Computed values

ZnO(0001) (wurtzite, hydroxylated, 5.6 bridging OH/nm²), surface O atom (bonded to Zn, and to In of the adsorbate; 0.7 Å above the adsorbate-free surface's top heavy atom) beside the adsorbed product of the step O-H* + In(NMe2)3 → O-In(NMe2)2* + HNMe2, coverage 0.92 per nm²
functional: r²SCAN+rVV10
remark: the slab has an unscreened polarization field; the product may have lower forms
d_O-Zn: 1.87 Å
surface–adsorbate O–In bond length: 1.98 Å